Computed values

| crystal | symmetry | system | functional | nearest-neighbour Be–Se distance, charge state 0 [Å] | off-centre displacement of the Be atom at charge 0 [Å] |
|---|---|---|---|---|---|
| MgSe8Zn7 | F-43m, cubic | substitutional beryllium on the zinc site (BeZn), ordered alloy, 24g site, CN = 4 (Se), mean bond 2.46 Å | DD-RSH-CAM | 2.25 | 0.02 |